compound	symmetry	case	functional	calculated band-gap energy [eV]	observed
rocksalt cadmium selenide	-	(110) biaxial strain, ε = -2.4%	PBEsol+SOC	0.00	unstrained CdSe (hexagonal, P63mc): band gap 1.74 eV
indium(III) oxide	C2/m	-	HSE06 hybrid DFT	2.52	In2O3 (Ia-3): band gap 2.6 eV (298 K, indirect)
ordered Mg0.5Zn0.5O	P4/mmm	+1% strain along [110], no Poisson relaxation	PBEsol+D3(BJ)	1.72	Mg0.5Zn0.5O (alloy): band gap 4.5 eV (film, metastable solid solution)
Zr2AgIn	Pmmm	-	GGA-PBEsol	0.00	-
4H-silicon carbide	-	-	B1WC	3.22	band gap 3.2 eV (4H, 300 K)
Ag2In2TeSe3	C2	-	HISS	1.39	-
AuAg3	P-6m2	-	MS-PBEl	0.00	-
Sc2AsPS8	P1	-	DD-PBE0	2.57	-
zinc silicate	Cmmm	-	PBE0	4.50	Zn2SiO4 (willemite, R-3): band gap 5.4 eV
Sr2AgO4	I4/mmm	-	HISS	0.00	-
InAl2N2P	Cm	-	HSE06 hybrid DFT	0.00	-
In5Al2P4As3	R3m	under biaxial strain of +2.4% in the (0001) plane, other dimensions fixed	r2SCAN meta-GGA	0.77	-
RuCu7	Fm-3m	-	HSE03+SOC	0.00	-
cesium lead triiodide	I4/mcm	-	DD-r2SCANH	2.73	-
platinum monoboride	I4/mmm	-	HSE06 hybrid DFT	0.00	-
CaRhP	P-6m2	-	r2SCAN meta-GGA	0.00	-